Calculated properties

crystal	space group	theory	result
Ba₂Pd₆As₃	P-62m	DFT-r2SCAN	states at the Fermi level per eV per atom of its element (Ba 5d) 0.16; states at the Fermi level per eV per atom of its element (Pd 4d) 0.19; states at the Fermi level per eV per atom of its element (As 4s) 0.018; states at the Fermi level per eV per atom of its element (As 4p) 0.26
VMn₂B₄	Immm	DFT-r2SCAN	states at the Fermi level per eV per atom of its element (V 3d) 0.54; states at the Fermi level per eV per atom of its element (Mn 3d) 0.48; states at the Fermi level per eV per atom of its element (B 2p) 0.056
LuPdAl	P-62m	DFT-r2SCAN	states at the Fermi level per eV per atom of its element (Lu 5d) 0.73; states at the Fermi level per eV per atom of its element (Lu 4f) 0.003; states at the Fermi level per eV per atom of its element (Pd 4d) 0.18; states at the Fermi level per eV per atom of its element (Al 3p) 0.57
LaYbOs₂Si₂	P4mm	DFT-r2SCAN	states at the Fermi level per eV per atom of its element (La 5d) 0.88; states at the Fermi level per eV per atom of its element (La 4f) 0.096; states at the Fermi level per eV per atom of its element (Yb 5d) 0.76; states at the Fermi level per eV per atom of its element (Yb 4f) 0.87; states at the Fermi level per eV per atom of its element (Os 5d) 0.51; states at the Fermi level per eV per atom of its element (Si 3p) 0.23
VNi₄Cu₃	I4/mmm	DFT-r2SCAN	states at the Fermi level per eV per atom of its element (V 3d) 1.31; states at the Fermi level per eV per atom of its element (Ni 3d) 0.70; states at the Fermi level per eV per atom of its element (Cu 3d) 0.28
NiPd4Ag	P4/mmm	DFT-r2SCAN	states at the Fermi level per eV per atom of its element (Ni 3d) 0.87; states at the Fermi level per eV per atom of its element (Pd 4d) 0.54; states at the Fermi level per eV per atom of its element (Ag 4d) 0.059
ordered ScTe₀.₂Se₀.₈	Immm	DFT-r2SCAN	states at the Fermi level per eV per atom of its element (Sc 3d) 1.12; states at the Fermi level per eV per atom of its element (Te 5s) 0.008; states at the Fermi level per eV per atom of its element (Te 5p) 0.073; states at the Fermi level per eV per atom of its element (Se 4p) 0.066
VW4Mo	C2/m	DFT-r2SCAN	states at the Fermi level per eV per atom of its element (V 3d) 0.51; states at the Fermi level per eV per atom of its element (W 5d) 0.28; states at the Fermi level per eV per atom of its element (Mo 4d) 0.32
Mg₂HfZrRh₄	P4/mmm	DFT-r2SCAN	states at the Fermi level per eV per atom of its element (Hf 5d) 0.31; states at the Fermi level per eV per atom of its element (Zr 4d) 0.37; states at the Fermi level per eV per atom of its element (Rh 4d) 0.15
AgZnGa4	P2/c	DFT-r2SCAN	states at the Fermi level per eV per atom of its element (Ag 4d) 0.068; states at the Fermi level per eV per atom of its element (Zn 3d) 0.011; states at the Fermi level per eV per atom of its element (Ga 4s) 0.096; states at the Fermi level per eV per atom of its element (Ga 4p) 0.30
Ti4Mn3Co	Pmmm	DFT-r2SCAN	states at the Fermi level per eV per atom of its element (Ti 3d) 0.58; states at the Fermi level per eV per atom of its element (Mn 3d) 0.83; states at the Fermi level per eV per atom of its element (Co 3d) 0.37
MnRh₅Pd₂	I4/mmm	DFT-r2SCAN	states at the Fermi level per eV per atom of its element (Mn 3d) 0.61; states at the Fermi level per eV per atom of its element (Rh 4d) 1.44; states at the Fermi level per eV per atom of its element (Pd 4d) 1.08
Ca₂Mg₃Ga	Cm	DFT-r2SCAN	states at the Fermi level per eV per atom of its element (Ca 3d) 0.50; states at the Fermi level per eV per atom of its element (Ga 4s) 0.026; states at the Fermi level per eV per atom of its element (Ga 4p) 0.53
Y₆SbS₅	C2/m	DFT-r2SCAN	states at the Fermi level per eV per atom of its element (Y 4d) 0.66; states at the Fermi level per eV per atom of its element (Sb 5s) 0.004; states at the Fermi level per eV per atom of its element (Sb 5p) 0.15; states at the Fermi level per eV per atom of its element (S 3p) 0.064
Cr₂MnCo₅	I4/mmm	DFT-r2SCAN	states at the Fermi level per eV per atom of its element (Cr 3d) 0.62; states at the Fermi level per eV per atom of its element (Mn 3d) 0.50; states at the Fermi level per eV per atom of its element (Co 3d) 0.85
Sc₄ZrNi	P4/mmm	DFT-r2SCAN	states at the Fermi level per eV per atom of its element (Sc 3d) 1.00; states at the Fermi level per eV per atom of its element (Zr 4d) 1.08; states at the Fermi level per eV per atom of its element (Ni 3d) 0.57